Calculated properties

## methylated amorphous SiO2 (a model of SiOCH), with 2.8 Si-CH3 and 1.4 OH per nm², reaction C3H9Si* + H2 → C3H10Si + H* at a full inhibitor layer of (dimethylamino)trimethylsilane (bound by SiMe3(NMe2) + H* → SiC3H9* + C2H7N; 0.7 per nm²), 1.45 nm² cell
rev-vdW-DF2//r2SCAN+rVV10 results
remark: r2SCAN+rVV10 missed its lab check on layers' densities and losses; one patch of a glass that a learned potential made; the slab may have a lower form
activation barrier (from the adsorbed state): 2.52 eV
transition-state energy (relative to the separated reactants): 2.48 eV
reaction energy (from the separated reactants to the adsorbed products): 0.87 eV
reaction energy (from the separated reactants to the separated products): 1.31 eV
desorption energy of the gaseous product: 0.44 eV

## chlorine-terminated Si(110) surface, reaction PH3(g) + Cl* → PH2* + HCl(g) (exchange with a surface group; the two bonds swap partners) at a surface Si atom, periodic surface cell, 1.25 nm²
RPBE//r2SCAN+rVV10 results
remark: not checked against measurements; includes the strain of a crowded layer
activation barrier (from the adsorbed state): 4.03 eV
transition-state energy (relative to the separated reactants): 4.11 eV
reverse barrier (from the adsorbed products): 3.42 eV
overall barrier (largest rise from any state to a later one, desorption included): 4.11 eV